r²SCAN+rVV10//rev-vdW-DF2 predicts that the reaction cyclo[C(CH3)CH2CH2CHCH]* → MeCpH* + H* on Pt(111) (MeCpH: 1-methylcyclopentadiene) (remark: the same calculation in rev-vdW-DF2 missed its lab check) has an E_TS − E_IS, with the adsorbed reactant as initial state of 0.66 eV.
PBEsol + Boltzmann transport with a constant mean free path predicts that LaRh3Si2 [P6/mmm] (r2SCAN structure) (remark: not checked against measurements) has a transverse ordinary magnetoresistance Δρ/ρ_0 (three-axis mean, B × mean free path = 100 T·nm) of 1.6 %, a transverse ordinary magnetoresistance Δρ/ρ_0 (three-axis mean, B × mean free path = 1000 T·nm) of 28 %, a longitudinal orbital magnetoresistance Δρ/ρ at Bℓ = 100 T nm, averaged over three axes of 0.73 % and a longitudinal orbital magnetoresistance Δρ/ρ at Bℓ = 1000 T nm, averaged over three axes of 12 %.
LAK on r²SCAN geometries predicts that an In atom (bonded to 5 O; 3.85 Å from the defect) at interstitial H (charge -1; as H on metal; nearest metals In at 1.9 Å, In at 2.1 Å, In at 3.0 Å, Zn at 3.3 Å and Ga at 3.6 Å) in amorphous In-Ga-Zn oxide (In:Ga:Zn = 4:2:3) (remark: such values missed their lab check, which had only other elements; a learned potential made the glass; usually not the lowest form at this charge; the sign means little, as η is near 1) has a ¹¹⁵In quadrupolar coupling constant C_Q of 83 MHz.
harmonic transition-state theory on rev-vdW-DF2 predicts that the reaction Co(CH2CHCH2)* → Co* + CH2CHCH2* on Co/Si-terminated CoSi(100) precovered with 15.4 Si per nm² (1.17 nm² cell) (remark: this method missed its lab check on clean surfaces' barriers; the surface itself rearranges; the layer rearranges into a higher form than its reference, and a lower one may exist) has a base-10 logarithm of the forward reaction rate constant in s⁻¹ at 200 °C of 3.6, a base-10 logarithm of the forward reaction rate constant in s⁻¹ at 300 °C of 5.3, a base-10 logarithm of the forward reaction rate constant in s⁻¹ at 400 °C of 6.5 and a log10 of the reverse rate constant in s⁻¹ at 300 °C, per site at unit coverages of -4.5.
ωB97M-V/SMD//B3LYP-D4 gives the aqueous reaction in which HF breaks the Ge-Ge bond of the Ge model cluster GeH₂(GeH₃)-GeH₃ (microsolvated by 3 additional H2O, c(etchant) = 1 mol/L, direct path without an adduct) (remark: this method missed its lab check) an electronic energy of the reactant complex relative to the isolated reactants of -23.0 kJ mol⁻¹, an electronic energy of the transition state relative to the separated reactants (Ge-F forms, Ge-Ge breaks and 4 H transfers) of 119.8 kJ/mol and an electronic energy ΔE of the product complex referenced to the free reactants of -7.7 kJ mol⁻¹.
r²SCAN + T-matrix and Boltzmann transport gives substitutional Er on the C site in 4H-SiC (4H polytype, C k site, charge state +3, off-site Er resembling an interstitial-vacancy pair, free-carrier scattering neglected, directionally averaged) (remark: this method missed its lab check on dopants that give free carriers; the defect's scattering is probably a little low) a concentration of defects at which the phonon thermal conductivity at 300 K falls by 10% of 8.8e+17 cm^-3 and a concentration of defects at which the phonon thermal conductivity at 300 K falls by 50% of 1.5e+19 cm^-3.
r²SCAN+rVV10 predicts that an inhibitor layer of imidazole (bound by imidazole → C3H3N2* + ½ H2) on bare (110) face of tungsten (1.48 nm² slab cell, inhibitor loading 0.7 molecules/nm²) has an average C-W bond length to the surface of 2.34 Å, an average N-W bond length to the surface of 2.35 Å, a mean Bader charge of the largest adsorbed fragment of a molecule of -0.84 e and a change in the cell's dipole moment from the uninhibited surface (positive if its positive end points outward) of 0.76 e Å.
B2GP-PLYP-D3(BJ)//ωB97X-D3(BJ) predicts that the gas-phase dissociative ionization e⁻ + Co(MeCp) → Co + MeCp⁺ + 2 e⁻ (remark: not checked against measurements; a ground state's spin is unsure) has a thermochemical threshold at 0 K of 10.72 eV.